DFT results

At the r2SCAN with semicore states level, an O atom (bonded to 2 In and 2 Zn at 1.97 to 2.23 Å) in InGaZnO$_{4}$ (amorphous, low density, 4.75 g/cm³) (defect-free, quenched sample 2) (remark: such values missed their lab check; a learned potential made the glass) shows a quadrupole coupling C_Q of ¹⁷O of 4.31 MHz.